First-principles data

r²SCAN run on a-In-Zn-O (cation ratio In:Zn = 5:1), O atom (bonded to 3 In and 1 Zn; 3.93 Å from the defect) at interstitial H (charge -1; as H on metal; nearest metals In at 1.9 Å, In at 2.0 Å, In at 2.9 Å, Zn at 3.1 Å and Zn at 3.4 Å) (remark: not checked against measurements; a learned potential made the glass; usually not the lowest form at this charge; without the cell's charged background, about 0.2 eV higher per unit of positive charge; with the core hole its sign may differ) finished: initial-state contribution to the O 1s binding energy shift from the average over O atoms in the defect-free film = 0.14 eV, O 1s binding energy shift in the initial-state approximation, relative to the same atom without the defect = -0.11 eV
r²SCAN run on amorphous oxide with a metal composition of In:Ga:Zn = 3:1:1, O atom (of a hydroxyl; neighbours Zn at 1.91 Å (which has 5 O), In at 2.15 Å (6 O), In at 2.59 Å (6 O); H at 0.999 Å; 1.0 Å from the defect) at interstitial H (charge -1; as a hydroxyl; nearest metals Zn at 2.3 Å, In at 2.4 Å, In at 2.5 Å, In at 3.0 Å and In at 3.2 Å) (remark: not checked against measurements; a learned potential made the glass; it may ionize in a larger cell; metals trap two of the electrons, and in HSE06 such forms are almost never as stable as charge +1; without the cell's charged background, about 0.2 eV higher per unit of positive charge; with the core hole its sign may differ) finished: initial-state contribution to the O 1s binding energy shift from the average over O atoms in the defect-free film = 0.09 eV, O 1s binding energy shift in the initial-state approximation, relative to the same atom without the defect = -0.32 eV
r²SCAN run on amorphous InGaZnO4 of low density (5.53 g/cm³), O atom (bonded to 1 In and 2 Ga; 3.09 Å from the defect) (the lower in shift of 2 such) at an O vacancy with one H 2.7 Å away (charge -1; as H on metal; the missing O was bonded to 1 Ga and 2 Zn; the metals nearest to the vacant site are Ga at 1.4 Å, Zn at 1.8 Å, Ga at 2.9 Å, Zn at 3.4 Å and Ga at 3.7 Å) (remark: not checked against measurements; a learned potential made the glass; metals trap two of the electrons, and in HSE06 such forms are almost never as stable as charge +1; without the cell's charged background, about 0.2 eV higher per unit of positive charge; with the core hole its sign may differ) finished: initial-state contribution to the O 1s binding energy shift from the average over O atoms in the defect-free film = -0.54 eV, O 1s binding energy shift in the initial-state approximation, relative to the same atom without the defect = -0.40 eV
r²SCAN run on amorphous Ga-Zn oxide (Ga:Zn = 1:1), O atom (bonded to 4 Zn; 3.37 Å from the defect) at an O vacancy (charge 0; the missing O was bonded to 1 Ga and 3 Zn; nearest metals Zn at 1.5 Å, Zn at 1.6 Å, Zn at 1.9 Å, Ga at 1.9 Å and Zn at 3.7 Å) (remark: not checked against measurements; a learned potential made the glass; with the core hole its sign may differ) finished: initial-state contribution to the O 1s binding energy shift from the average over O atoms in the defect-free film = 0.31 eV, O 1s binding energy shift in the initial-state approximation, relative to the same atom without the defect = -0.13 eV
r²SCAN run on amorphous oxide with a metal composition of In:Ga:Zn = 4:1:1, O atom (bonded to 2 In and 2 Zn; to 2 In, 1 Ga and 1 Zn without the defect; 2.80 Å from the defect) at an O vacancy with one H 3.6 Å away (charge -1; as H on metal; the missing O was bonded to 2 In, 1 Ga and 1 Zn; the metals nearest to the vacant site are Zn at 1.8 Å, In at 1.8 Å, Zn at 2.5 Å, In at 2.7 Å and In at 3.5 Å) (remark: not checked against measurements; a learned potential made the glass; it may ionize in a larger cell; metals trap two of the electrons, and in HSE06 such forms are almost never as stable as charge +1; without the cell's charged background, about 0.2 eV higher per unit of positive charge; with the core hole its sign may differ) finished: initial-state contribution to the O 1s binding energy shift from the average over O atoms in the defect-free film = -0.42 eV, O 1s binding energy shift in the initial-state approximation, relative to the same atom without the defect = -0.35 eV
r²SCAN run on amorphous oxide with a metal composition of In:Ga:Zn = 1:3:6, O atom (bonded to 4 Zn; 3.46 Å from the defect) at interstitial H (charge -1; as a hydroxyl; nearest metals Zn at 2.6 Å, Zn at 2.6 Å, Zn at 2.6 Å, Ga at 2.7 Å and Zn at 2.7 Å) (remark: not checked against measurements; a learned potential made the glass; metals trap two of the electrons, and in HSE06 such forms are almost never as stable as charge +1; includes a lasting rearrangement of the glass; without the cell's charged background, about 0.2 eV higher per unit of positive charge; with the core hole its sign may differ) finished: initial-state contribution to the O 1s binding energy shift from the average over O atoms in the defect-free film = -0.12 eV, O 1s binding energy shift in the initial-state approximation, relative to the same atom without the defect = -0.65 eV
r²SCAN run on a-In-Zn-O (cation ratio In:Zn = 1:2), O atom (bonded to 2 In and 2 Zn; 2.91 Å from the defect) at interstitial H (charge -1; as a hydroxyl; nearest metals Zn at 2.2 Å, Zn at 2.2 Å, Zn at 2.6 Å, In at 2.7 Å and In at 2.9 Å) (remark: not checked against measurements; a learned potential made the glass; it may ionize in a larger cell; metals trap two of the electrons, and in HSE06 such forms are almost never as stable as charge +1; without the cell's charged background, about 0.2 eV higher per unit of positive charge; with the core hole its sign may differ) finished: initial-state contribution to the O 1s binding energy shift from the average over O atoms in the defect-free film = 0.16 eV, O 1s binding energy shift in the initial-state approximation, relative to the same atom without the defect = 0.07 eV
r²SCAN run on amorphous In-Zn oxide (In:Zn = 1:5), O atom (bonded to 4 Zn; 2.99 Å from the defect) at interstitial H (charge -1; as H on metal; nearest metals Zn at 1.7 Å, In at 1.9 Å, Zn at 2.7 Å, Zn at 2.8 Å and Zn at 3.0 Å) (remark: not checked against measurements; a learned potential made the glass; usually not the lowest form at this charge; includes a lasting rearrangement of the glass; without the cell's charged background, about 0.2 eV higher per unit of positive charge; with the core hole its sign may differ) finished: initial-state contribution to the O 1s binding energy shift from the average over O atoms in the defect-free film = -0.10 eV, O 1s binding energy shift in the initial-state approximation, relative to the same atom without the defect = 0.21 eV
r²SCAN run on amorphous oxide with a metal composition of In:Ga:Zn = 10:1:1, O atom (neighbours In at 2.08 Å (which has 5 O), In at 2.18 Å (5 O), In at 2.27 Å (4 O), In at 2.35 Å (5 O); 2.91 Å from the defect) at an O vacancy holding two H (charge 0; as two H on metals; the missing O was bonded to 2 In and 1 Ga; nearest metals In at 1.8 Å, In at 2.1 Å, Ga at 2.9 Å, In at 3.2 Å and In at 3.5 Å) (remark: not checked against measurements; a learned potential made the glass; with the core hole its sign may differ) finished: initial-state contribution to the O 1s binding energy shift from the average over O atoms in the defect-free film = 0.11 eV, O 1s binding energy shift in the initial-state approximation, relative to the same atom without the defect = 0.27 eV
r²SCAN run on a-Ga-Zn-O (cation ratio Ga:Zn = 5:1), O atom (bonded to 2 Ga and 2 Zn; 2.82 Å from the defect) at interstitial H (charge -1; as a hydroxyl; nearest metals Ga at 2.4 Å, Zn at 2.5 Å, Zn at 2.5 Å, Ga at 2.6 Å and Ga at 2.7 Å) (remark: not checked against measurements; a learned potential made the glass; metals trap two of the electrons; includes a lasting rearrangement of the glass; without the cell's charged background, about 0.2 eV higher per unit of positive charge; with the core hole its sign may differ) finished: initial-state contribution to the O 1s binding energy shift from the average over O atoms in the defect-free film = 0.23 eV, O 1s binding energy shift in the initial-state approximation, relative to the same atom without the defect = -0.01 eV
r²SCAN run on amorphous In2O3, O atom (bonded to 3 In; to 4 In without the defect; 3.49 Å from the defect) at interstitial H (charge -1; as a hydroxyl; nearest metals In at 2.5 Å, In at 2.6 Å, In at 2.8 Å, In at 2.9 Å and In at 3.3 Å) (remark: not checked against measurements; a learned potential made the glass; it may ionize in a larger cell; metals trap two of the electrons, and in HSE06 such forms are almost never as stable as charge +1; without the cell's charged background, about 0.2 eV higher per unit of positive charge; with the core hole its sign may differ) finished: initial-state contribution to the O 1s binding energy shift from the average over O atoms in the defect-free film = -0.07 eV, O 1s binding energy shift in the initial-state approximation, relative to the same atom without the defect = -0.78 eV
r²SCAN run on a-In-Ga-O (cation ratio In:Ga = 3:1), O atom (bonded to 4 In; 2.89 Å from the defect) at interstitial H (charge -1; as H on metal; nearest metals In at 1.8 Å, In at 2.0 Å, Ga at 2.9 Å, In at 3.1 Å and In at 3.3 Å) (remark: not checked against measurements; a learned potential made the glass; usually not the lowest form at this charge; without the cell's charged background, about 0.2 eV higher per unit of positive charge; with the core hole its sign may differ) finished: initial-state contribution to the O 1s binding energy shift from the average over O atoms in the defect-free film = 0.23 eV, O 1s binding energy shift in the initial-state approximation, relative to the same atom without the defect = -0.41 eV